Computed values

ScAl [Pm-3m], dissolved Cr, rich limits set by the pure elements or spontaneous vacancies, ignoring other compounds
functional: PBEsol on r2SCAN geometries
remark: the same calculation in r2SCAN missed its lab check; this route is in doubt
equilibrium activation energy of diffusion by Sc vacancies, from its most stable site (Sc-rich): 4.11 eV
equilibrium activation energy of diffusion by Al vacancies, from its most stable site (Sc-rich): 3.32 eV
equilibrium activation energy of diffusion by Sc vacancies, from its most stable site (Al-rich): 1.89 eV
equilibrium activation energy of diffusion by Al vacancies, from its most stable site (Al-rich): 4.84 eV